Ti3SnO8 (space group C222) | MACE-MPA-0 (machine-learned potential) | compression modulus 170 GPa
Al3GaN4 (space group Pm) | PET-MAD-S 1.6 (machine-learned potential) | compression modulus 194 GPa
SnBiSbTe4 (space group P2_1/m) | LDA | compression modulus 41 GPa
ZnSiN2 (space group R3m) | MACE-MPA-0 (machine-learned potential) | compression modulus 163 GPa
RhIrO4 (space group Cmmm) | SevenNet-0 (machine-learned potential) | compression modulus 248 GPa
Ag2CuSn (space group P2_1/m) | PET-MAD-S 1.6 (machine-learned potential) | compression modulus 88 GPa
Al2AsSb (space group R3m) | PET-OMat-S (machine-learned potential) | compression modulus 57 GPa
ZnO (space group F-43m) | PBE | compression modulus 130 GPa [measured: ZnO (hexagonal, P63mc): bulk modulus = 143.5 GPa (single crystal, 293 K, Reuss value from single-crystal elastic constants)]
Ga3Al2PAs4 (space group Cm) | GFN1-xTB (tight binding) | compression modulus 62 GPa
Sr3CdF8 (space group Pm-3m) | PET-MAD-S 1.6 (machine-learned potential) | compression modulus 81 GPa
MgSn2PbO4 (space group I4mm) | SevenNet-l3i5+D3(BJ) (machine-learned potential) | compression modulus 33 GPa
Sc2AlInN4 (space group Cm) | PBE | compression modulus 193 GPa
Hf2SiGeO8 (space group P-1) | SevenNet-0 (machine-learned potential) | compression modulus 211 GPa
ZrSiC2 (space group P6_3mc) | PET-OMAD-S (machine-learned potential) | compression modulus 158 GPa
Cs2Ni2PdSe4 (space group C2/m) | SevenNet-0 (machine-learned potential) | compression modulus 17 GPa
GaAl5As5P (space group Pm) | PET-OMAD-S (machine-learned potential) | compression modulus 69 GPa